Computed values

With r²SCAN, we obtain for monoclinic Au1 Ba1 F6 K1 (C2, #5) (remark: without LO-TO splitting) a highest-frequency Γ mode without LO–TO splitting of 626 cm^-1.
With MACE-MPA-0 (machine-learned potential), we obtain for Zn4VPN6 (Cm) (remark: without LO-TO splitting) a highest-frequency Γ mode without LO–TO splitting of 814 cm^-1.
With HISS, we obtain for Sc3Ir2In (P4/mmm) (remark: without LO-TO splitting) a highest-frequency Γ mode without LO–TO splitting of 355 cm^-1.
Calculations on triclinic Br1 C2 N1 O1 (P-1, #2) (at p = 4.5 GPa) with r²SCAN+D3(BJ) (remark: without LO-TO splitting) yield a highest-frequency Γ mode without LO–TO splitting of 2302 cm^-1.
Calculations on orthorhombic Hg1 Mg1 S2 (Pmc21, #26) with r²SCAN (remark: without LO-TO splitting) yield a highest-frequency Γ mode without LO–TO splitting of 349 cm^-1.
Calculations on monoclinic Ag1 B1 Se2 (Cc, #9) (at p = 2 GPa) with GGA-PBEsol (remark: without LO-TO splitting) yield a highest-frequency Γ mode without LO–TO splitting of 810 cm^-1.
Calculations on tetragonal Cu1 Y2 Zn1 (P4/mmm, #123) with GGA-PBEsol (remark: without LO-TO splitting) yield a highest-frequency Γ mode without LO–TO splitting of 157 cm^-1.
With r²SCAN, we obtain for tetragonal As2 Ca2 K1 Rb1 (P4mm, #99) (remark: without LO-TO splitting) a highest-frequency Γ mode without LO–TO splitting of 227 cm^-1.
With MACE-MPA-0 (machine-learned potential), we obtain for cubic Ga1 Ir1 Rh1 Sc1 (F-43m, #216) (remark: without LO-TO splitting) a highest-frequency Γ mode without LO–TO splitting of 250 cm^-1.
With EAM (force field), we obtain for cubic Ni2 Ti1 (Fd-3m, #227) (uniaxial strain ε = +1.6% along [001]) (remark: without LO-TO splitting) a highest-frequency Γ mode without LO–TO splitting of 401 cm^-1.
Calculations on rhombohedral Ta4 Ti1 (R-3m, #166) ((0001) plane strained biaxially by -1.2%) with HISS (remark: without LO-TO splitting) yield a highest-frequency Γ mode without LO–TO splitting of 191 cm^-1.
Calculations on tetragonal Ba1 Mg1 N2 Rh2 (P4/mmm, #123) (keeping the CaMgRh2N2 lattice) with PET-OMAD-S (machine-learned potential) (remark: without LO-TO splitting) yield a highest-frequency Γ mode without LO–TO splitting of 747 cm^-1.